Computed values

| crystal | symmetry | theory | mean density of states in a window of roughly ±0.4 eV centred on E$_{F}$ [states/eV per atom] |
|---|---|---|---|
| Sn$_{3}$TaTeSe$_{7}$ | No. 6 | TASK | 0.260 |